When wurtzite-structure GaN containing 25 at.% strontium and 25 at.% silicon relative to total cations (cell and ions relaxed to zero stress, one Ga₂₄Sr₁₂Si₁₂N₄₈ SQS cell, single ferroelectric domain) is calculated with DFT-LDA (remark: the same calculation in r2SCAN+rVV10 missed its lab check), the piezoelectric modulus d31 is -2.1 pm/V and the piezoelectric modulus d15 is -4.1 pm/V.